[r2SCAN+rVV10] Nb3B4 [C2/m], Cl atom occupying a B lattice site (9-fold site), 1 out of 20: substitution energy = 5.2 eV